crystal; symmetry; theory; lowest optical phonon frequency at Γ (imaginary shown as negative) [1/cm]
VRu3; P63/mmc; r2SCAN; -90.09